Simulation summary

MACE-MPA-0 (machine-learned potential) gives InAl3GaBP6 [Cm] a formation energy of -0.3 eV per atom.

DFT-r2SCAN predicts that Cs3La3TeS5 [Cm] has a formation energy of -2.1 eV per atom.